Computed values

crystal & symmetry & method & result \\
\hline
HfZrPdZn & P4mm & PET-OMat-S (machine-learned potential) & atomic volume 18.5 Å3/atom \\
TaAsP & P4/nmm & DFT (PBEsol) & softest optical mode frequency at q = 0 (negative if unstable) 103.1 1/cm; phonon resistivity ρ$_{ph}$ perpendicular to c at T = 300 K 27.12 μΩ·cm; phonon-induced electrical resistivity in the c direction at 300 K 59.26 μΩ·cm; electron-phonon coupling strength λ 0.693; mean free path of electrons at 300 K 4.195 nm \\